Simulation summary

## ScIn2VO6 in R3
r²SCAN+U results
rms displacement at 298 K (O, c): 0.082 Å
rms displacement at 298 K (O, perpendicular to c): 0.074 Å

## monoclinic Sn<sub>3</sub>Se<sub>2</sub>S<sub>2</sub> in No. 12, for T = 300 K
r²SCAN+rVV10 results
median speed (heat carriers along the worst direction): 1.2 km/s
median lifetime (heat carriers along the worst direction): 16 ps

## cubic IrPS in No. 198
r²SCAN results
highest polar longitudinal frequency: 475 cm-1

## monoclinic Sc<sub>3</sub>NiSi<sub>3</sub> in No. 12
r²SCAN results
rms displacement along one axis at 298 K (Sc): 0.072 Å
rms displacement along one axis at 298 K (Ni): 0.083 Å
rms displacement along one axis at 298 K (Si): 0.073 Å